{"formula": "Mg3Pt2PdGa3", "sg": "P31m", "case": "neutral Ga on the Pt site (GaPt), 27-atom host supercell", "xc": "OFR2", "near-Fermi-level density of states (DOS, window half-width ≈ 0.4 eV) [states/eV per atom]": 0.344}
{"formula": "CdHgZn2Te4", "sg": "R3m", "case": "B substituting for Zn (site 2 of 2), 1 in 8", "xc": "hybrid DFT (HSE06)", "ΔE_sub [eV]": 4.08}
{"formula": "Cs2CdSnTe4", "sg": "I-42m", "xc": "hybrid DFT (HSE06)", "calculated bandgap energy [eV]": 1.79}
{"formula": "GeSi3C3Sn", "sg": "Amm2", "case": "(010) surface, 10.3 Å film", "xc": "HISS", "remark": "doubtful", "electron work function [eV]": 5.03}
{"formula": "chalcopyrite cadmium germanium arsenide", "case": "Mg substitutional on Ge (MgGe), dopant: Mg, 10%", "expt.": "undoped CdGeAs2 (I-42d): band gap = 0.53 eV", "xc": "DFT (r2SCAN)", "remark": "doubtful", "calculated largest spacing between adjacent energy levels near the Fermi level [eV]": 0.209}
{"formula": "InGaAl2B2P6", "sg": "P1", "xc": "DFT (PBEsol)", "E_form [eV/atom]": -0.27}
{"formula": "ordered YSc2.5In0.5N4", "sg": "P4/mmm", "case": "neutral Y vacancy (VY) (site 2 of 2), pure-element reservoirs, 32-atom supercell", "xc": "DFT (r2SCAN)", "E_f [eV]": 9.60}
{"formula": "Au6Cu5", "sg": "Immm", "case": "Cd substitutional on Au (CdAu) (next to 5 Au and 6 Cu), 1 in every 18 substituted", "xc": "PET-OMat-S (machine-learned potential)", "ΔE_sub [eV]": -0.10}
{"formula": "CaFAt", "sg": "P4/nmm", "case": "freestanding sheet, 1-layer", "xc": "HSEsol", "ionization energy [eV]": 6.34}
{"formula": "Sc2AlN", "sg": "P63/mmc", "case": "In substituting for Al, 1 in 8", "xc": "DFT (PBEsol)", "near-Fermi-level density of states (DOS, window half-width ≈ 0.4 eV) [states/eV per atom]": 0.581}
{"formula": "NbPt2Pd6", "sg": "C2/m", "case": "(001)-oriented surface, 11.8 Å thick", "xc": "HISS", "near-Fermi-level density of states (DOS, window half-width ≈ 0.2 eV) [states/eV per atom]": 0.490}
{"formula": "gamma-indium monoselenide", "expt.": "band gap = 1.32 eV (rhombohedral, indirect)", "xc": "hybrid DFT (HSE06)", "calculated largest spacing between adjacent energy levels near the Fermi level [eV]": 1.146, "calculated HOMO-LUMO gap [eV]": 1.146}
{"formula": "niobium oxide arsenate", "sg": "P4/n", "case": "(100)-oriented surface, 13.2 Å thick", "xc": "optB86b-vdW", "electron affinity (EA) [eV]": 5.40}
{"formula": "In2SbSe", "sg": "P4/mmm", "case": "(110)-oriented surface, 14.8 Å thick", "xc": "BEEF-vdW", "near-Fermi-level density of states (DOS, window half-width ≈ 0.2 eV) [states/eV per atom]": 0.293}
{"formula": "Pt2Au2Cu3", "sg": "P-1", "case": "neutral Pt-on-Cu antisite (next to 4 Au, 6 Cu and 2 Pt), 28-atom cell", "xc": "DFT (PBEsol)", "near-Fermi-level density of states (DOS, window half-width ≈ 0.4 eV) [states/eV per atom]": 0.499}
{"formula": "ordered Sc3In0.5Ga0.5", "sg": "P4/mmm", "case": "Sn substitutional on Ga (SnGa), 1 in every 4 substituted", "xc": "DFT (PBEsol)", "near-Fermi-level density of states (DOS, window half-width ≈ 0.4 eV) [states/eV per atom]": 1.389}